Computed values

The (110) face of AuPtScMg [F-43m] (4.6 Å thick film) was studied in PBEsol, where its surface energy equals 1.23 J/m2.

Within PET-OMat-S (machine-learned potential), Ba2As3P3 [Cm] is found to have a bulk modulus of 36 GPa.

The (10-10) face of Al2Pd4Mg3 [P-3m1] (11.3 Å thick film) was studied in r2SCAN, where its surface energy equals 1.44 J/m2.

Within PBEsol, Co3Fe5B8 [Cm] is found to have a density of states within about 0.4 eV of the Fermi level of 0.751 states/eV per atom, a spin polarisation near the Fermi level of -55.26 % and a largest spin moment on one atom of 1.076 μB.

Within sX-LDA, the (100) surface of Be2HgZn3S6 [C2] (16.7 Å film) is found to have a calculated band gap of 2.88 eV.

Within HSE12s+SOC, the (110) surface of Zr2NbIn [P4/mmm] (5.0 Å film) is found to have a calculated band gap of 0.00 eV.

Sr2SnP2 [Cmc21] was studied in r2SCAN, where its energy of formation equals -0.97 eV/atom.

Within r2SCAN, the (110) face of NiK2F6 [Fm-3m] (8.6 Å thick film) is found to have an ionization energy of 8.57 eV.

Within HSEsol, a 2D sheet of In2S2Se [R-3m] (2L) (remark: doubtful: the cells may differ in a second way, such as a distortion that only some of them made, so their differences needn't come from the stated change) is found to have a mean electron mass of 0.29 m_e.

Within SOGGA, the point defect Zn_Pd (next to 6 Ga and 3 U) in GaPdU [P-62m] (x_Zn = 16.7%) is found to have a density of states within about 0.4 eV of the Fermi level of 1.862 states/eV per atom, a spin polarisation near the Fermi level of 68.80 %, a net spin moment of the cell of 13.51 μB and a largest spin moment on one atom of 2.145 μB.

Within r2SCAN, the neutral point defect As_Ga (site 4 of 4) in Al3Ga4P2As5 [Cm] (42 atoms per supercell) is found to have a calculated widest gap near the Fermi level of 0.698 eV and a calculated gap between filled and empty levels of 0.698 eV.

GaIn3ScN5 [R3m] was studied in PBEsol, where its elastic Debye temperature equals 407.6 K.

A neutral Rh-on-Nb antisite (site 1 of 3) in Nb7Rh [R-3m] (32-atom cell) was studied in HSEsol, where its density of states within about 0.4 eV of the Fermi level equals 0.684 states/eV per atom.

Within HSE06, the (100) face of Ca4SrS5 [C2/m] (11.6 Å thick film) is found to have a calculated smallest direct gap of 2.240 eV.

Within PBEsol, In6NSbP2As2 [Cm] is found to have a volume of 25.7 Å³/atom.

Within HISS, Y2SiS [I41/amd] is found to have a calculated band gap of 0.00 eV.

TaInO4 [C2/m] was studied in vdW-DF-cx (remark: doubtful: it includes the strain energy of another functional's geometry), where its energy of formation equals -2.43 eV/atom.

Within vdW-DF-C09, the (110) face of Rb4CsBr5 [I4/mmm] (13.9 Å thick film) is found to have an electron affinity of 1.20 eV.

The (100) face of PdMg2 [I4/mcm] (12.6 Å thick film) was studied in HSE06 (remark: doubtful), where its density of states within about 0.2 eV of the Fermi level equals 0.398 states/eV per atom.

SnAlCu14 [Amm2] was studied in PBEsol, where its density of states within about 0.4 eV of the Fermi level equals 0.308 states/eV per atom.

The (100) face of Ni5Ta [C2/m] (15.2 Å thick film) was studied in MACE-MPA-0 (machine-learned potential), where its surface energy equals 2.37 J/m2.

Within rVV10, CoSeBr [C2/m] is found to have a lowest optical phonon at the zone centre (negative if imaginary) of 98.99 cm⁻¹.

Within HSE06, the neutral point defect v_Rb (8-fold site) in AgRb2AsS4 [P-1] (relative to the pure elements, supercell of 32 atoms) (remark: doubtful: it includes the strain energy of another functional's geometry) is found to have a defect formation energy of 3.92 eV.

The (0001) surface of Cs2CeCl6 [P-3m1] (18.0 Å film) was studied in HSE06, where its calculated band gap equals 3.39 eV.

Ga2ZnTi5 [I4/mmm] was studied in HISS, where its density of states within about 0.2 eV of the Fermi level equals 0.568 states/eV per atom.

The neutral point defect Se_Te (3-fold site) in Te2Se [R3m] (48-atom cell, Te-rich growth conditions) was studied in r2SCAN+D3(BJ), where its defect formation energy equals -0.23 eV.

The (11-20) surface of δ-Pd2Al3 [P-3m1] (4.2 Å film) was studied in optPBE-vdW, where its density of states within about 0.2 eV of the Fermi level equals 0.630 states/eV per atom.

In3Pd4Hf [I4/mmm] was studied in SevenNet-0 (machine-learned potential) (remark: doubtful: it relaxed to a cell whose proportions differ from the given one's by over 8%), where its volume equals 18.1 Å³/atom.

The point defect As_Ge in In3CoSc3Ge2 [P31m] (1 out of 6) was studied in HSE06, where its substitution energy equals -0.17 eV.

Within PBEsol, the point defect Al_Zn (site 2 of 5) in Zn12Ag3Ti [P4/mmm] (x_Al = 8.33%) is found to have a density of states within about 0.4 eV of the Fermi level of 0.380 states/eV per atom.

Within optB88-vdW, the neutral point defect C_i in AuTi6As2 [P31m] (relative to the pure elements, supercell of 27 atoms) (remark: doubtful: it includes the strain energy of another functional's geometry) is found to have a defect formation energy of 0.71 eV.

A (11-20) film of AgZnGa (about 9 Å thick, with Au for the outermost Ag) was studied in PBEsol, where its mean distance to the nearest neighbour equals 2.629 Å, its height between the outermost atoms equals 7.440 Å and its distance from a replaced site to the nearest atom of the rest of the film equals 2.599 Å.